Simulation summary

When an O atom (bonded to 1 Ga and 2 Zn; 2.60 Å from the defect) at interstitial H (charge -1; as H on metal; nearest metals Zn at 1.6 Å, In at 1.8 Å, Ga at 2.5 Å, Zn at 3.0 Å and In at 3.2 Å) in a-InGaZnO4 model prepared by cooling at 270 K/ps is calculated with DFT (r2SCAN) (remark: such values missed their lab check; a learned potential made the glass; usually not the lowest form at this charge), the oxygen-17 quadrupolar coupling C_Q is 4.89 MHz and the asymmetry η_Q of the quadrupole coupling tensor is 0.59.